Computed values

Compound  Space group  System  Functional  Remark  Enthalpy of formation [eV/atom]  expt.
KLaHf2O6  Pmm2, orthorhombic  -  PBE  -  -3.43  -
LiInS2  P3m1, trigonal  -  LDA  -  -0.99  -
Ti2WMoAl12  P4/mmm, tetragonal  -  r2SCAN  doubtful: it includes the strain energy of another functional's geometry  -0.36  -
KLaSn2O6  P4/mmm, tetragonal  started as P4/mmm  r²SCAN+rVV10  doubtful: it includes the strain energy of another functional's geometry  -2.48  -
Nb2W2CN3  Cmmm, orthorhombic  -  PET-MAD-S 1.6 (machine-learned potential)  -  -0.48  -
Zr8Mo4CN3  P-3m1, trigonal  -  WC  doubtful: it includes the strain energy of another functional's geometry  -0.71  -
Hf2Zr2CN3  P-6m2  -  PET-OMat-S (machine-learned potential)  -  -1.22  -
Sn5SSe4  R-3m, rhombohedral  -  PBEsol  -  -0.45  -
ScB5As6  Amm2, orthorhombic  -  LDA  -  0.46  -
TiCd  R-3m, rhombohedral  -  r2SCAN  -  0.10  -
PdS2  Pbca, orthorhombic  -  PET-MAD-S 1.6 (machine-learned potential)  doubtful: it includes the strain energy of another functional's geometry  -0.36  formation enthalpy -18.7 kcal/mol (298 K)
SnSiGe2  Pm, monoclinic  Pm order with 44% unlike pairs  PET-MAD-S 1.6 (machine-learned potential)  -  0.07  -